DFT results

## rutile SnO2 (P42/mnm), -1.5% biaxial strain in the (001) plane
PBE results
hole eff. mass (directional harmonic avg.): 1.458 m_0

## Pt3Ni2 (P-3m1)
PBE results
N(E) within ~0.2 eV of EF: 1.957 states/eV per atom

## InNaSe₂ (R3̄m, rhombohedral)
HSE06@PBE results
calculated band gap Eg: 1.78 eV

## AuLi₂Sn (F4̄3m, cubic), lattice fixed to that of Li₂CuSn
PBEsol results
N(E) within ~0.2 eV of EF: 0.226 states/eV per atom
mean magnitude of the group velocity on the Fermi surface: 11.26 10⁵ m/s

## Hf₂N₄TiV (I4/mmm, tetragonal)
PBEsol results
remark: not the ground state
average volume per atom: 10.4 Å3/atom

## C₃NbTaW (I4mm, tetragonal)
PET-OMAD-S (machine-learned potential) results
remark: without LO-TO splitting
highest optical phonon frequency at Γ: 664 cm^-1

## D022 TaAl3 (I4/mmm), at 3 GPa
r2SCAN results
remark: doubtful
phonon-limited in-plane resistivity ρab at room temperature: 20.66 uOhm cm
phonon-limited resistivity along the c axis at room temperature: 21.94 uOhm cm
electron-phonon coupling constant λ: 0.100
electron mean free path λ (300 K): 37.23 nm
observed: TaAl3 (I4/mmm) at ambient pressure: resistivity = 141.9 μΩ cm

## CNbW (P4/nmm, tetragonal)
r²SCAN+SOC results
calculated band gap Eg: 0.00 eV